Calculated properties

According to HSE06, cubic LiPd2In (Fm-3m) has a minimum optical phonon frequency ω_min at the Γ point (imaginary modes negative) of 116.7 cm^-1. According to HSEsol, rock-salt ZrC (Fm-3m) (-1% uniaxial strain along [111]) has a minimum optical phonon frequency ω_min at the Γ point (imaginary modes negative) of 416.5 cm^-1. At the r2SCAN level, orthorhombic TiNb3 (Immm) shows a minimum optical phonon frequency ω_min at the Γ point (imaginary modes negative) of 112.7 cm^-1. According to r2SCAN, trigonal Sr3Ag2Mg2P4 (P-3m1) (under biaxial strain of -2% in the (10-10) plane) has a minimum optical phonon frequency ω_min at the Γ point (imaginary modes negative) of 58.96 cm^-1. At the PBEsol level, cubic ScIr2Ga (Fm-3m) (under biaxial strain of -1% in the (110) plane) shows a minimum optical phonon frequency ω_min at the Γ point (imaginary modes negative) of 155.9 cm^-1. According to HISS, tetragonal SrAg2PbS4 (I-42m) (remark: doubtful: the cells may differ in a second way, such as a distortion that only some of them made, so their differences needn't come from the stated change) has a minimum optical phonon frequency ω_min at the Γ point (imaginary modes negative) of 38.47 cm^-1. At the PBEsol level, tetragonal Ag2InGaS4 (I-4) shows a minimum optical phonon frequency ω_min at the Γ point (imaginary modes negative) of 33.64 cm^-1, a direction-averaged lattice contribution to the thermal conductivity at 300 K of 1.413 W/(m·K), a κ_L perpendicular to c at 300 K of 1.470 W/(m·K), a lattice thermal conductivity in the c direction at 300 K of 1.300 W/(m·K) and a κ_l,avg (300 K, no isotope scattering) of 1.418 W/(m·K). At the rVV10 level, rhombohedral Sb2S2Se (R-3m) (external pressure of 4.5 GPa) shows a minimum optical phonon frequency ω_min at the Γ point (imaginary modes negative) of 61.05 cm^-1. At the PET-OMAD-S (machine-learned potential) level, trigonal Mo3IrAgAl3 (P3m1) shows a minimum optical phonon frequency ω_min at the Γ point (imaginary modes negative) of 72.36 cm^-1. At the PBEsol level, tetragonal HfIrGe2 (P4/nmm) shows a minimum optical phonon frequency ω_min at the Γ point (imaginary modes negative) of 80.73 cm^-1. At the PBEsol level, orthorhombic PbSi4C (Imm2) shows a minimum optical phonon frequency ω_min at the Γ point (imaginary modes negative) of 63.75 cm^-1. At the PBEsol level, hexagonal Fe3Sn (under biaxial strain of -2.4% in the (0001) plane) shows a minimum optical phonon frequency ω_min at the Γ point (imaginary modes negative) of 102.3 cm^-1.